Simulation summary

## W2MoSe6 in P-6m2
r²SCAN+rVV10 results
tungsten electric field gradient (Vzz): -17.3 ×10²¹ V/m²
tungsten electric field gradient (EFG) asymmetry parameter: 0.00
molybdenum electric field gradient (Vzz): -7.09 ×10²¹ V/m²
molybdenum electric field gradient (EFG) asymmetry parameter: 0.00
abs(CQ) for Mo: 3.77 MHz
highest ν_NQR(Mo): 1.13 MHz

## CaZr4N5 in Immm
r2SCAN results
minimum zirconium–nitrogen bond distance d_min: 2.24 angstrom
minimum calcium–nitrogen bond distance d_min: 2.31 angstrom